Calculated properties

tetragonal Ti2CrAg in P4/mmm by r2SCAN meta-GGA → formation energy 0.05 eV per atom